Calculated properties

At the r²SCAN+rVV10+SOC level, Pt9AuSn2 (P4/mmm) (+1% biaxial strain in the (001) plane) shows a D(E) averaged from about 0.4 eV below to about 0.4 eV above EF of 0.739 states/eV per atom.

According to PBEsol, CrPd₂Ag (P4/mmm) (at 8 GPa) has a net spin moment of 0.83 μ_B/atom.

At the PBEsol level, BiTe (F4̄3m) (remark: doubtful) shows a D(E) averaged from about 0.2 eV below to about 0.2 eV above EF of 0.817 states/eV per atom and a Fermi-surface average of vF of 6.263 10⁵ m/s.

At the PBEsol level, Nb3VSe10 (Pm) shows a formation energy from the elements of -0.46 eV/atom.